NbLiB3H (space group Imma), no spin by r2SCAN meta-GGA → formation energy per atom -0.56 eV/atom
CdUF6 (space group P-6) by r2SCAN meta-GGA → computed smallest direct gap 1.06 eV
L10 InMg by DFT (PBE) → net spin moment 0.00 μB/atom
ordered Hf0.5Ti0.5NCl (space group P21/m) by DD-r2SCANH with spin-orbit coupling → computed energy band gap 2.58 eV